* clean Ge(100)-p(2×2) with buckled dimers, Si atom (in C3H9Si; bonded to 3 C, and to Ge of the surface) of the adsorbed product of the step SiMe3(NMe2) → SiMe3* + NMe2*, coverage 0.78 per nm²: r²SCAN+rVV10 (remark: the product may have lower forms) bond distance R(Si–C) 1.87 angstrom, adsorbate–surface Si–Ge bond length 2.39 angstrom, height relative to the topmost heavy atom of the surface before adsorption 1.8 angstrom
* dried amorphous SiO2, with strained, exposed Si and 1.4 free OH per nm², Si atom (in C3H7Cl2Si; bonded to C and 2 Cl, and to O of the surface) of reacted Si(nPr)Cl3 (split into C3H7Cl2Si (on O) and Cl (on Si)), coverage 0.69 per nm²: r²SCAN+rVV10 (remark: one small patch, and a learned potential made the glass; the surface is metastable, as it has a lower form; other products may be lower) bond distance R(Si–C) 1.84 angstrom, length of the shortest silicon–chlorine bond 2.05 angstrom, maximum Si–Cl bond length 2.06 angstrom, adsorbate–surface Si–O bond length 1.61 angstrom, height relative to the topmost heavy atom of the surface before adsorption 0.5 angstrom
* bare β-Ga2O3(010), Si atom (in C3H9Si; bonded to 3 C, and to O of the surface) of the adsorbed product of the step SiMe3(NMe2) → SiMe3* + NMe2*, coverage 0.73 per nm²: r²SCAN+rVV10 (remark: the surface is metastable, as it has a lower form; the product may have lower forms) bond distance R(Si–C) 1.87 angstrom, adsorbate–surface Si–O bond length 1.69 angstrom, height relative to the topmost heavy atom of the surface before adsorption 1.8 angstrom
* β-Si3N4(0001) (6.0 NH2/nm², 6.0 NH/nm²), Si atom (in C3H7Cl2Si; bonded to C and 2 Cl, and to N of the surface) of the adsorbed product of the step N-H* + Si(nPr)Cl3 → N-Si(nPr)Cl2* + HCl, coverage 0.67 per nm²: r²SCAN+rVV10 (remark: the product may have lower forms) bond distance R(Si–C) 1.85 angstrom, length of the shortest silicon–chlorine bond 2.07 angstrom, maximum Si–Cl bond length 2.08 angstrom, adsorbate–surface Si–N bond length 1.68 angstrom, height relative to the topmost heavy atom of the surface before adsorption 1.7 angstrom
* bare Pt(111), Si atom (in C3H9Si; bonded to 3 C, and to Pt of the surface) of reacted SiMe3Cl (split into C3H9Si (on Pt) and Cl (on Pt)), coverage 0.94 per nm²: r²SCAN+rVV10 (remark: other products may be lower) bond distance R(Si–C) 1.87 angstrom, adsorbate–surface Si–Pt bond length 2.35 angstrom, height relative to the topmost heavy atom of the surface before adsorption 2.6 angstrom
* gaseous trichloro(methyl)silane (SiMeCl3), Si atom (bonded to C and 3 Cl), isolated molecule: r²SCAN+rVV10 bond distance R(Si–C) 1.84 angstrom, bond distance R(Si–Cl) 2.04 angstrom
* gaseous tetramethylsilane (SiMe4), Si atom (bonded to 4 C), isolated molecule: r²SCAN+rVV10 bond distance R(Si–C) 1.87 angstrom
* bare W(110), Si atom (in C3H7Si; bonded to C, and to 4 W of the surface) of reacted Si(nPr)Cl3 (split into C3H7Si (on W) and 3 × Cl (on W)), coverage 0.88 per nm²: r²SCAN+rVV10 (remark: other products may be lower) bond distance R(Si–C) 1.89 angstrom, minimum adsorbate–substrate bond length d(Si–W) 2.43 angstrom, longest Si–W(surf) bond length 2.84 angstrom, height relative to the topmost heavy atom of the surface before adsorption 1.8 angstrom
* adsorbate-free In2O3(111) in the bixbyite structure, Si atom (in C3H9Si; bonded to 3 C, and to O of the surface) of reacted SiMe3Cl (split into C3H9Si (on O) and Cl (on In)), coverage 0.56 per nm²: r²SCAN+rVV10 (remark: other products may be lower) bond distance R(Si–C) 1.86 angstrom, adsorbate–surface Si–O bond length 1.70 angstrom, height relative to the topmost heavy atom of the surface before adsorption 1.9 angstrom
* hydroxylated MgO(111), with 13.1 bridging OH per nm², Si atom (in C3H9Si; bonded to 3 C, and to O of the surface) of the adsorbed product of the step O-H* + SiMe3(NMe2) → O-SiMe3* + HNMe2, coverage 1.09 per nm²: r²SCAN+rVV10 (remark: the product may have lower forms) bond distance R(Si–C) 1.89 angstrom, adsorbate–surface Si–O bond length 1.62 angstrom, height relative to the topmost heavy atom of the surface before adsorption 1.9 angstrom
* clean (0001)-oriented α-Al2O3 surface, Si atom (in C4H12NSi; bonded to 2 C and N, and to O of the surface) of reacted SiMe2(NMe2)2 (split into C4H12NSi (on Al and O) and C2H6N (on Al)), coverage 0.73 per nm²: r²SCAN+rVV10 (remark: other products may be lower) bond distance R(Si–C) 1.86 angstrom, bond distance R(Si–N) 1.88 angstrom, adsorbate–surface Si–O bond length 1.69 angstrom, height relative to the topmost heavy atom of the surface before adsorption 2.1 angstrom
* OH-terminated m-ZrO2(-111) (4.5 bridging OH nm⁻²), Si atom (in C3H7Cl2Si; bonded to C and 2 Cl, and to 2 O of the surface) of reacted Si(nPr)Cl3 (split into C3H7Cl2Si (on O and Zr) and Cl (on Zr)), coverage 0.75 per nm²: r²SCAN+rVV10 (remark: other products may be lower) bond distance R(Si–C) 1.89 angstrom, length of the shortest silicon–chlorine bond 2.20 angstrom, maximum Si–Cl bond length 2.25 angstrom, minimum adsorbate–substrate bond length d(Si–O) 1.71 angstrom, longest Si–O(surf) bond length 1.74 angstrom, height relative to the topmost heavy atom of the surface before adsorption 1.0 angstrom